First-principles data

r2SCAN+D3(BJ) gives Li2ThBr6 (P-31m) (remark: doubtful) a hole mass (harmonic mean over directions) of 1.341 m_e.

r²SCAN gives the neutral H interstitial in Ga2YSb (P4/mmm) (32-atom cell, from the pure elements) a defect formation energy of 1.2 eV.

rev-vdW-DF2 gives Nb replacing vanadium in Mo3V (Fm-3m) (1 in 8) (remark: doubtful: it includes the strain energy of another functional's geometry) a substitution energy of 0.2 eV.

GGA-PBEsol gives a thin (110)-oriented layer of MoNb8 (about 14 Å thick, with Ti for the outermost Nb) a mean distance to the nearest neighbour of 2.706 Å, a height between the outermost atoms of 11.25 Å and a distance from a replaced site to the nearest atom of the rest of the film of 2.580 Å.

GGA-PBEsol gives AuCu2Zn (I-4m2) an energy of formation of -0.1 eV/atom.

r²SCAN predicts that neutral antisite Sc on the Y sublattice in Sc4Y (C2/m) (30-atom cell, Y-rich) has a defect formation energy of -0.2 eV.

GGA-PBEsol gives Se replacing Te (site 3 of 3) in SnHfS2Te2 (Cm) (1 in 12) a substitution energy of -0.7 eV.

rMS-RPBEl predicts that a neutral C interstitial in CaPt6B2 (P-31m) (27-atom cell) has a density of states within about 0.4 eV of the Fermi level of 0.263 states/eV per atom.

HSE06 predicts that Ga4YLaCa2Si4 (C2/m) has a calculated band gap of 0.0 eV.

r2SCAN+D3(BJ)-ATM gives a neutral Ca interstitial in Ba2Ca2PBiO (I4mm) (35-atom cell) (remark: doubtful: the moment doesn't fit the electron count, so bands are partly filled on this k-mesh) a net spin moment of the cell of 1.5 μB and a largest spin moment on one atom of 0.113 μB.

r²SCAN predicts that As replacing Sb (next to 1 Ga and 3 In) in AlGa2In3Sb6 (Pm) (1 in 12) has a substitution energy of -0.3 eV.

LDA gives the (110) chalcopyrite ZnSiSb2 surface (6.4 Å film) (remark: doubtful: it includes the strain energy of another functional's geometry) a surface energy of 0.7 J/m2.